First-principles data

Calculations on normal spinel magnesium gallate with r2SCAN+rVV10 yield an average volume per atom of 10 Å³/atom.
Calculations on ordered Cs$_{0.75}$K$_{0.25}$ (P6$_3$/mmc) with r2SCAN+rVV10 yield an average volume per atom of 105 Å³/atom.